| compound | space group | case | method | specific surface energy [J/m2] |
|---|---|---|---|---|
| Mg8MoSn7Sb15Te | P1 | (011) surface | r2SCAN | 0.4 |
| NaAgF4 | I4/mcm | (100) surface | r2SCAN+rVV10 | 0.4 |
| Zr8O3N9 | R-3, #148 | (0001) slab | r2SCAN | 1.3 |
| Sc6Nb2C7 | P4332, #212 | (100) slab | r2SCAN | 1.4 |
| FeGe16Si6O44(PO4) | P1, #1 | (01-1) slab | r2SCAN | 1.3 |
| LiBiZnO2(SO4) | Pnma, #62 | (001) slab | PBEsol | 0.5 |
| TeSe5 | C2, #5 | (11-1) slab | r2SCAN+rVV10 | 0.3 |
| SnGe5 | P-1, #2 | (10-1) slab | r2SCAN+rVV10 | 1.1 |
| ZrMnAl | Imma, #74 | (011) slab | r2SCAN | 1.8 |
| KAuO | I4/mmm | (110) surface | r2SCAN | 0.3 |
| Mg3Pt | Pm-3m | (111) surface | r2SCAN | 0.9 |
| Ca2Lu2O5 | R-3m, #166 | (0001) slab | r2SCAN+rVV10 | 0.4 |